DFT results

DFT-r2SCAN gives F on O's site in amorphous In-Ga oxide (In:Ga = 2:1) (at an O site originally bonded to Ga at 1.84 Å, In at 2.11 Å, In at 2.20 Å) (remark: a learned potential made the glass; not checked against measurements; one site in one model) a Fermi level, counted upwards from the conduction band minimum, at which the ion takes two electrons and parts into a neutral O vacancy and a distant ion (charge +1) of 1.12 eV. DFT-HSE06 gives F-doped amorphous In-Ga-O (one F_O, In:Ga = 1:1) (site: O, original bonds: O–Ga 1.84 Å, O–Ga 1.85 Å, O–In 2.18 Å) (remark: a learned potential made the glass; not checked against measurements; one site in one model) a Fermi level, counted upwards from the conduction band minimum, at which the ion takes two electrons and parts into a neutral O vacancy and a distant ion (charge +1) of 0.44 eV. HISS gives chlorine substituting for oxygen in amorphous indium gallium zinc oxide (In:Ga:Zn = 1:1:2) (O site originally coordinated by Zn (1.97 Å) and three In (2.12, 2.17 and 2.30 Å)) (remark: a learned potential made the glass; not checked against measurements; one site in one model; includes a lasting rearrangement of the glass) a Fermi level, counted upwards from the conduction band minimum, at which the ion takes two electrons and parts into a neutral O vacancy and a distant ion (charge +1) of -0.06 eV. HSE06 (relaxed in HSE06) gives fluorine substituting for oxygen in amorphous indium gallium zinc oxide (In:Ga:Zn = 2:1:2) (site: O, original bonds: O–Ga 1.82 Å, O–Ga 1.85 Å, O–Zn 1.98 Å) (remark: a learned potential made the glass; not checked against measurements; one site in one model) a Fermi level, counted upwards from the conduction band minimum, at which the ion takes two electrons and parts into a neutral O vacancy and a distant ion (charge +1) of 0.78 eV. HISS predicts that F-doped amorphous Ga-Zn-O (one F_O, Ga:Zn = 1:1) (O site originally coordinated by three Ga atoms at 1.88, 1.88 and 1.97 Å) (remark: a learned potential made the glass; not checked against measurements; one site in one model) has a Fermi level, counted upwards from the conduction band minimum, at which the ion takes two electrons and parts into a neutral O vacancy and a distant ion (charge +1) of -0.29 eV. DFT-r2SCAN predicts that the fluorine-on-oxygen substitutional defect in InGaZnO4 (amorphous, low density, 5.53 g/cm³) (site-averaged value) (remark: a learned potential made the glass; not checked against measurements; some of the neutral vacancies are shallow in r2SCAN, and may ionise in a larger cell) has a Fermi level, counted upwards from the conduction band minimum, at which the ion takes two electrons and parts into a neutral O vacancy and a distant ion (charge +1) of 0.57 eV. DFT-r2SCAN predicts that F-doped amorphous In-Zn-O (one F_O, In:Zn = 2:1) (O site, d(O–In) = 2.07, 2.15, 2.23, 2.52 Å in the pristine structure) (remark: a learned potential made the glass; not checked against measurements; one site in one model) has a Fermi level, counted upwards from the conduction band minimum, at which the ion takes two electrons and parts into a neutral O vacancy and a distant ion (charge +1) of 0.84 eV.